At the r²SCAN level, SrCrN3 (space group P2_1/m) shows a resistivity times mean free path along worst axis of 180 ×10⁻¹⁶ Ω m² and a spin polarisation of current of 99 %.
At the r²SCAN level, Mn2FeZn (space group P4mm) shows a resistivity times mean free path along worst axis of 40.8 ×10⁻¹⁶ Ω m².
At the r²SCAN level, Rh2CrSi (space group Cmcm) shows a resistivity times mean free path along worst axis of 35.3 ×10⁻¹⁶ Ω m².
According to r²SCAN, HfZrTiNb (space group P4mm) has a resistivity times mean free path along worst axis of 12.6 ×10⁻¹⁶ Ω m².
At the r²SCAN level, Ca3Pt2Zn9 (space group Immm) shows a resistivity times mean free path along worst axis of 20.5 ×10⁻¹⁶ Ω m².
At the r²SCAN level, Ni3AgSb8 (space group R-3) shows a resistivity times mean free path along worst axis of 26.3 ×10⁻¹⁶ Ω m².
According to r²SCAN, Gd3NiGa5 (space group P-62m) has a resistivity times mean free path along worst axis of 35.7 ×10⁻¹⁶ Ω m² and a spin polarisation of current of 10 %.
At the r²SCAN level, Mn5Rh6Ge (space group Immm) shows a resistivity times mean free path along worst axis of 50.4 ×10⁻¹⁶ Ω m².
At the r²SCAN level, PbTaS2 (space group P6_3/mmc) shows a resistivity times mean free path along worst axis of 48.0 ×10⁻¹⁶ Ω m².
At the r2SCAN+rVV10 level, La2AgSb4 (space group P-4m2) shows a resistivity times mean free path along worst axis of 93.2 ×10⁻¹⁶ Ω m².
According to r²SCAN, Yb2Co12P7 (space group P-6) has a resistivity times mean free path along worst axis of 73.0 ×10⁻¹⁶ Ω m² and a spin polarisation of current of 38 %.
At the r²SCAN level, RhPt3Sn (space group Cmcm) shows a resistivity times mean free path along worst axis of 26.0 ×10⁻¹⁶ Ω m² and a spin polarisation of current of 8 %.
According to r²SCAN, Sr2Zn5Si3 (space group P4mm) has a resistivity times mean free path along worst axis of 62.8 ×10⁻¹⁶ Ω m².
At the r²SCAN level, Sr3Si5 (space group P-62m) shows a resistivity times mean free path along worst axis of 38.3 ×10⁻¹⁶ Ω m².
According to r²SCAN, CoCuP (space group P4/nmm) has a resistivity times mean free path along worst axis of 14.4 ×10⁻¹⁶ Ω m² and a spin polarisation of current of 26 %.
According to r²SCAN, La6RhIr2 (space group C2/c) has a resistivity times mean free path along worst axis of 37.6 ×10⁻¹⁶ Ω m².
At the r²SCAN level, Ti6Pd5Al (space group Immm) shows a resistivity times mean free path along worst axis of 15.1 ×10⁻¹⁶ Ω m².
At the r²SCAN level, NiRhPtAl (space group I-4m2) shows a resistivity times mean free path along worst axis of 14.1 ×10⁻¹⁶ Ω m² and a spin polarisation of current of 70 %.
At the r²SCAN level, MnFe (space group C2/m) shows a resistivity times mean free path along worst axis of 32.9 ×10⁻¹⁶ Ω m².
According to r²SCAN, MgPd3In2 (space group P-3m1) has a resistivity times mean free path along worst axis of 9.52 ×10⁻¹⁶ Ω m².
According to r²SCAN, BaEuCd4 (space group P6/mmm) has a resistivity times mean free path along worst axis of 34.5 ×10⁻¹⁶ Ω m².
At the r²SCAN level, Zn5Ga2Al12 (space group Immm) shows a resistivity times mean free path along worst axis of 8.51 ×10⁻¹⁶ Ω m².
At the r²SCAN level, TaNbW (space group Fmm2) shows a resistivity times mean free path along worst axis of 6.81 ×10⁻¹⁶ Ω m².
According to r²SCAN, Au5In4 (space group C2/m) has a resistivity times mean free path along worst axis of 14.6 ×10⁻¹⁶ Ω m².